At the DFT (PBEsol) level, ordered Mg0.2Cd0.6Hg0.2O [P1] shows a bulk modulus of 105 GPa.